Computed values

| crystal | space group | functional | result |
|---|---|---|---|
| Sc6Au2ON | Fm-3m | r2SCAN | total DOS at the Fermi energy calculated with SOC 0.84 per eV per atom |
| Y2IrCu | P21/m | r2SCAN | total DOS at the Fermi energy calculated with SOC 0.76 per eV per atom; cohesive energy including spin-orbit coupling 5.24 eV/atom |
| Sr6Au2N | P21/c | r2SCAN | total DOS at the Fermi energy calculated with SOC 0.56 per eV per atom |
| PdPtCuIn | Pmmm | r2SCAN | total DOS at the Fermi energy calculated with SOC 0.22 per eV per atom |